r2SCAN predicts that NaLiH$_{2}$S$_{2}$ (C2, no. 5) has an orientationally averaged effective hole mass (harmonic average) of 1.540 mₑ.
r²SCAN+D3(BJ) predicts that CsMg$_{4}$PAs$_{2}$ (P4/mmm, no. 123) has an orientationally averaged effective hole mass (harmonic average) of 1.050 mₑ.
r²SCAN+D3(BJ) gives Ba4MgTe5 (R-3m) an orientationally averaged effective hole mass (harmonic average) of 0.530 mₑ.
LDA gives BaZn$_{2}$MgSi$_{2}$O$_{8}$ (P$\bar{3}$, no. 147) (remark: doubtful) an orientationally averaged effective hole mass (harmonic average) of 2.658 mₑ.
PBEsol gives CsIF (I4/mmm, no. 139) an orientationally averaged effective hole mass (harmonic average) of 1.448 mₑ, a Voigt–Reuss–Hill shear modulus of 6.81 GPa, a Hill-averaged Young's modulus of 18.19 GPa, a single-crystal elastic constant C11 of 23.35 GPa and a single-crystal elastic constant C12 of 9.38 GPa.
N12 predicts that Cs$_{3}$AuBr$_{2}$ (I4/mmm, no. 139) has an orientationally averaged effective hole mass (harmonic average) of 1.006 mₑ, a single-crystal elastic constant C11 of 15.30 GPa, a single-crystal elastic constant C12 of 8.94 GPa, a single-crystal elastic constant C13 of 3.26 GPa and a single-crystal elastic constant C33 of 21.55 GPa.
HISS+SOC gives CaB$_{2}$Te$_{4}$ (Cccm, no. 66) (remark: doubtful) an orientationally averaged effective hole mass (harmonic average) of 0.412 mₑ.
r2SCAN predicts that Pb$_{3}$GeSn$_{2}$S$_{2}$Se$_{4}$ (Amm2, no. 38) (remark: doubtful: the gap is so narrow that the bands may be inverted) has an orientationally averaged effective hole mass (harmonic average) of 0.145 mₑ.
r2SCAN gives Ba$_{4}$PBiO (I4mm, no. 107) an orientationally averaged effective hole mass (harmonic average) of 0.321 mₑ.
LDA predicts that KRbNa$_{2}$ZrS$_{3}$Se (Cm, no. 8) (remark: doubtful) has an orientationally averaged effective hole mass (harmonic average) of 3.555 mₑ.
revTPSS predicts that NaLuPo2 (R-3m) has an orientationally averaged effective hole mass (harmonic average) of 0.183 mₑ.
r2SCAN gives Cs$_{2}$HgGeSe$_{4}$ (I$\bar{4}$, no. 82) an orientationally averaged effective hole mass (harmonic average) of 1.036 mₑ and a highest Gamma-point phonon wavenumber of the calculated cell of 261.3 cm^-1.
PBEsol gives Li$_{2}$AlIrO$_{4}$ (P2/m, no. 10) (remark: doubtful) an orientationally averaged effective hole mass (harmonic average) of 3.806 mₑ.
HLE17 predicts that CuGa$_{3}$As$_{2}$Se$_{2}$ (P$\bar{4}$m2, no. 115) has an orientationally averaged effective hole mass (harmonic average) of 0.157 mₑ.
r2SCAN predicts that RbKS (P4/nmm, no. 129) has an orientationally averaged effective hole mass (harmonic average) of 1.928 mₑ.
r2SCAN predicts that NaLiGa$_{2}$Se$_{4}$ (I$\bar{4}$, no. 82) has an orientationally averaged effective hole mass (harmonic average) of 0.554 mₑ.
TM gives HgMg$_{3}$Te$_{2}$Se$_{2}$ (Amm2, no. 38) an orientationally averaged effective hole mass (harmonic average) of 0.319 mₑ and an energy relative to the composition-weighted average of HgMg$_{3}$Te$_{4}$ and HgMg$_{3}$Se$_{4}$ in their Amm2 forms of 14.15 meV atom⁻¹.
SCAN gives TlRbHgTe (F-43m) an orientationally averaged effective hole mass (harmonic average) of 1.026 mₑ.
LDA predicts that SnGeSSe (Pmn2$_{1}$, no. 31) has an orientationally averaged effective hole mass (harmonic average) of 0.291 mₑ, a Voigt–Reuss–Hill shear modulus of 24.86 GPa, a Hill-averaged Young's modulus of 61.83 GPa and a ν (Hill average) of 0.244.
LDA predicts that Ca$_{3}$BAsO$_{3}$ (P6$_{3}$/mmc, no. 194) (remark: doubtful) has an orientationally averaged effective hole mass (harmonic average) of 0.725 mₑ.
OFR2 predicts that CdAg2SnS4 (I-4) has an orientationally averaged effective hole mass (harmonic average) of 0.288 mₑ.
r²SCAN+D3(BJ)-ATM gives LaZrPO$_{6}$ (P312, no. 149) an orientationally averaged effective hole mass (harmonic average) of 1.165 mₑ.
r2SCAN predicts that HgMg$_{4}$Se$_{2}$Te$_{3}$ (R3m, no. 160) has an orientationally averaged effective hole mass (harmonic average) of 0.291 mₑ.
TM predicts that TlZnInI$_{2}$Br$_{4}$ (C2, no. 5) (remark: doubtful: the cell isn't fully relaxed) has an orientationally averaged effective hole mass (harmonic average) of 0.766 mₑ.
r²SCAN+rVV10+SOC gives W2Mo2Se5Te3 (P3m1) an orientationally averaged effective hole mass (harmonic average) of 1.132 mₑ.
r2SCAN predicts that Rb$_{4}$NaH$_{5}$ (R$\bar{3}$m, no. 166) has an orientationally averaged effective hole mass (harmonic average) of 1.601 mₑ.
r2SCAN predicts that ScAl4As5 (I-4) has an orientationally averaged effective hole mass (harmonic average) of 0.571 mₑ.
r²SCAN+D3(BJ) gives LaCu$_{2}$BiO$_{2}$Se$_{2}$ (P4mm, no. 99) an orientationally averaged effective hole mass (harmonic average) of 1.068 mₑ.
mTASK predicts that ScInN2 (R-3m) has an orientationally averaged effective hole mass (harmonic average) of 0.408 mₑ.
r²SCAN+D3(BJ) predicts that InAl$_{3}$AsSb$_{3}$ (Cm, no. 8) has an orientationally averaged effective hole mass (harmonic average) of 0.183 mₑ.
r2SCAN predicts that MgLaLuSiO$_{6}$ (R3, no. 146) (remark: doubtful) has an orientationally averaged effective hole mass (harmonic average) of 1.778 mₑ.
LDA predicts that Al2S2BrI (Pmm2) has an orientationally averaged effective hole mass (harmonic average) of 0.456 mₑ.